crystal & system & theory & result \\
\hline
AlN(0001) terminated by OH on 75 % and H$_2$O on 25 % of the top-layer Al atoms & recoil ejection of N from the surface, single trajectory, N bonded to 4 Al atoms of the slab and 2.87 Å lower than the highest atom, given 16.32 eV of kinetic energy along the outward normal, 1.00 nm² supercell, T = 0 K & r²SCAN molecular dynamics & force pulling the N back (at 3.66 fs) 5.03 eV/Å; force pulling the N back (at 7.65 fs) 7.24 eV/Å; force pulling the N back (at 11.51 fs) 10.55 eV/Å; force pulling the N back (at 17.58 fs) 3.93 eV/Å; force pulling the N back (at 25.24 fs) 1.54 eV/Å; force pulling the N back (at 33.28 fs) 1.07 eV/Å \\
initially bare cubic TaN(100), then modified (N replaced by O: 5.2 per nm²) & recoil ejection of N from the surface, single trajectory, N bonded to 4 Ta atoms of the slab and 2.38 Å lower than the highest atom, given 11.41 eV of kinetic energy along the outward normal, 0.77 nm² supercell, T = 0 K & r²SCAN molecular dynamics & force pulling the N back (at 54.76 fs) 0.28 eV/Å; force pulling the N back (at 70.9 fs) 0.14 eV/Å; force pulling the N back (at 85.61 fs) 0.03 eV/Å; force pulling the N back (at 102.33 fs) 0.04 eV/Å \\